DFT results

We ran phonons at Γ and the response to a field (r2SCAN) on γ-orthorhombic B and found that its static permittivity entered in the AMSET transport calculation is 13.5 and its effective polar optical phonon energy ħω_po is 55 meV.
We ran phonons at Γ and the response to a field (r2SCAN) on tetragonal CsLiZnS2 (space group No. 119) and found that its static permittivity entered in the AMSET transport calculation is 9.0 and its effective polar optical phonon energy ħω_po is 26 meV.
When tetragonal Zn2SiSe4 (space group No. 121) (temperature: 600, carriers: holes, doping: 19) is calculated with phonons at Γ and the response to a field (r2SCAN+rVV10), the static permittivity entered in the AMSET transport calculation is 8.9 and the effective polar optical phonon energy ħω_po is 28 meV.
We ran phonons at Γ and the response to a field (r2SCAN) on monoclinic ordered CuAlTe0.5Se1.5 (space group No. 5) and found that its static permittivity entered in the AMSET transport calculation is 9.3 and its effective polar optical phonon energy ħω_po is 38 meV.